Simulation summary

Q: What does rev-vdW-DF2 give for CH3CH2CHC(ads) on Rh(211)?
A: The adsorbate net charge from Bader charge analysis is -0.34 e, the work function shift on adsorption at 1 adsorbate per 1.07 nm² is -0.38 eV and the largest harmonic frequency of the adsorbed species is 3010 cm^-1.

Task: estimate the r2SCAN+rVV10 result for SiH4 on mixed F/NH-terminated β-Si3N4(0001), 6.0 F and 6.0 NH per nm² (coverage 0.67 per nm², intact).
Answer: Q_Bader(adsorbate), net 0.03 e and change in vacuum level on adsorption -0.08 eV

Task: estimate the rev-vdW-DF2 result for SiF on the Si-terminated C49-TiSi2(021) surface (a < c < b).
Answer: adsorbate net charge from Bader charge analysis -0.24 e, work function shift on adsorption at 1 adsorbate per 1.36 nm² 0.08 eV and largest harmonic frequency of the adsorbed species 812 cm^-1

Task: estimate the r2SCAN+rVV10 result for SiMe3Cl adsorbed on Si(100)-(2×1), with one OH and one H on each dimer, and every OH on the same side of the row (coverage 0.85 per nm², intact).
Answer: Q_Bader(adsorbate), net 0.04 e and change in vacuum level on adsorption -0.42 eV

Q: What does r2SCAN+rVV10 give for SiMe3(NHSiMe3) adsorbed on bare Co(0001) (coverage 0.68 per nm², intact) (remark: at best metastable, as a reacted form is lower in r2SCAN+rVV10)?
A: The Q_Bader(adsorbate), net is -0.03 e, the adsorbate-induced work-function shift, Δφ is -0.54 eV and the magnitude of the net Hirshfeld spin moment on the adsorbate is 0.06 Bohr magnetons.

Q: What does r2SCAN+rVV10 give for OH on the clean rutile TiO2(110) surface (coverage 0.87 per nm², intact) (remark: a self-trapped state could be lower; the gap nearly closes, so it's sensitive to the cell and method; a bond of the surface opens)?
A: The Q_Bader(adsorbate), net is -0.47 e, the change in vacuum level on adsorption is 0.22 eV and the magnitude of the net Hirshfeld spin moment on the adsorbate is 0.00 Bohr magnetons.

Q: What does r2SCAN+rVV10 give for SiMe3(OMe) adsorbed on TiN(111), with a full layer of O in the places of the next N, and H on one O in three (coverage 1.08 per nm², intact) (remark: an idealized termination)?
A: The Q_Bader(adsorbate), net is 0.04 e and the adsorbate-induced work-function shift, Δφ is -0.42 eV.

Q: What does rev-vdW-DF2 give for MoH(NH2)Cp2 adsorbed on Mo/N-terminated β-Mo2N(001) (remark: some starts fell apart, so it may be short-lived)?
A: The adsorbate net charge from Bader charge analysis is -1.15 e, the work function shift on adsorption at 1 adsorbate per 1.62 nm² is -0.64 eV and the largest harmonic frequency of the adsorbed species is 3429 cm^-1.

Task: estimate the rev-vdW-DF2 result for CH3C(CH)CH3(ads) on Ir(111) (remark: some starts fell apart, so it may be short-lived).
Answer: adsorbate net charge from Bader charge analysis -0.18 e, work function shift on adsorption at 1 adsorbate per 1.03 nm² -0.65 eV and largest harmonic frequency of the adsorbed species 2998 cm^-1

Q: What does r2SCAN+rVV10 give for TiCl4 adsorbed on Ge(100)-(2×1), with one Cl on each dimer atom (coverage 0.78 per nm², intact)?
A: The Q_Bader(adsorbate), net is 0.00 e and the change in vacuum level on adsorption is 0.05 eV.

Task: estimate the rev-vdW-DF2 result for Mo(CH3)Cl3 adsorbed on Mo(111) (remark: some starts fell apart, so it may be short-lived).
Answer: adsorbate net charge from Bader charge analysis -1.69 e, work function shift on adsorption at 1 adsorbate per 1.2 nm² 0.10 eV and largest harmonic frequency of the adsorbed species 2928 cm^-1

Q: What does r2SCAN+rVV10 give for 1,3-dimethylimidazol-2-ylidene adsorbed on bare monoclinic WO3(001) (coverage 0.92 per nm², intact) (remark: a self-trapped state could be lower; the gap nearly closes, so it's sensitive to the cell and method)?
A: The Q_Bader(adsorbate), net is 1.45 e, the change in vacuum level on adsorption is -2.14 eV and the magnitude of the net Hirshfeld spin moment on the adsorbate is 0.00 Bohr magnetons.